With mBEEF, we obtain for SnSi4Ge4C [Cm] (remark: doubtful: it includes the strain energy of another functional's geometry) a formation energy per atom of 0.22 eV atom⁻¹.